Formula  Symmetry  Method  Heat of formation [eV per atom]
HfSnGeSiO8  Pmmm, no. 47  DFT-PBEsol  -2.32
W2MoGe2Si4  Fmm2, no. 42  PET-OMAD-S (machine-learned potential)  -0.34